[DFT-r2SCAN] K₂OsSnH₆ (space group Fm-3m, no. 225): atomic volume = 12.8 Å3/atom